WC-type MoN [P-6m2], (11-20) surface, 5.7 Å film by DFT-PBE -> surface energy 1.82 J/m²
Cd₂AsI [P3m1] by PBE+D3(BJ) -> volume 33.2 Å³ per atom
ZnIn₂Te₂Se₂ [Fmm2] by rSCAN (remark: doubtful) -> electron effective mass 0.20 electron masses
Pb, (0001)-cut slab, roughly 15 Å in thickness, outermost Pb sites occupied by Cd by DFT-PBE -> work function 4.10 eV
In₈TeSeS₆ [Cm] by LAK -> calculated widest gap near the Fermi level 1.770 eV, calculated gap between filled and empty levels 1.770 eV
L10 CuNi by RPBE (remark: doubtful) -> density of states within about 0.4 eV of the Fermi level 1.171 states/eV per atom, spin polarisation near the Fermi level -32.59 %, largest spin moment on one atom 0.265 μB
CuPt-ordered InGaAs2 [R3m], (11-20) surface, 4.2 Å film by DFT-r2SCAN (remark: doubtful: it includes the strain energy of another functional's geometry) -> surface energy 0.47 J/m²
FeS [P4/nmm], isolated sheet, 3-layer stack by DFT (LDA) (remark: doubtful) -> cleavage energy 0.28 J/m²